Formula, Space group, System, Method, Result, experimental value
InAg4Sc5, P4/mmm, +0.75% isotropic strain within the (001) plane, r²SCAN, atomic volume 21 Å³ per atom, -
In5AlSb6, Pm, -, PET-MAD-S 1.6 (machine-learned potential), atomic volume 34 Å³ per atom, -
hexagonal tungsten disilicide, P6222, uniaxial strain ε = -0.8% along [1-100], PET-MAD-S 1.6 (machine-learned potential), "E_strained − E_unstrained 1.018 meV per atom; uniaxial stress (+ tensile, − compressive) -3.166 GPa", -
cubic perovskite lead zirconate, -, -, HSE, strong-absorption onset (α = 10 μm⁻¹) 4.356 eV; reflectivity R(λ = 589 nm) 16.55 %; index of refraction n for 589 nm light 2.372; absorption index k at 589 nm 0.000; index of refraction n for 193 nm light 2.657; absorption index k at 193 nm 1.192, "PbZrO3 (Pbam): refractive index = 2.18 (at 589 nm, middle principal value)"
CaNi3SiGe3O12, R-3, -, HSE, atomic volume 9 Å³ per atom, -
C2H2N2O, Pnma, at a pressure of 4 GPa, GW (G0W0 from HSE06), calculated smallest direct gap 7.274 eV, -
AgOsTaO6, P312, +1% isotropic strain within the (0001) plane, GGA-PBEsol, atomic volume 12 Å³ per atom, -
V6Ta4GeSi, P-3m1, +1% isotropic strain within the (0001) plane, r²SCAN, atomic volume 15 Å³ per atom, -